Within DFT (r2SCAN), NiRh4 in Immm is found to have a Ni magnetic moment of 0.90 μ_B.

Within DFT (r2SCAN), Co₄Fe in I4/mmm is found to have a Fe magnetic moment of 3.01 μ_B.

MoV₈Hf₃ in R3m was studied in DFT (r2SCAN), where its Mo magnetic moment equals -0.05 μ_B.

V2MnPd8 in C2/m was studied in DFT (r2SCAN), where its V magnetic moment equals -1.67 μ_B and its Mn magnetic moment equals 4.15 μ_B.

ScCoAgF₆ in P-31c was studied in r2SCAN+U, where its Co magnetic moment equals 2.65 μ_B.

CdCeKCl₆ in P-31c was studied in r2SCAN+U, where its Ce magnetic moment equals 0.99 μ_B.

Within DFT (r2SCAN), K₄NpO₁₀S₂Cl in P2/c is found to have a Np magnetic moment of 1.56 μ_B.

Pu₂LiBr₆ in P-31m was studied in r2SCAN+rVV10, where its Pu magnetic moment equals 5.19 μ_B.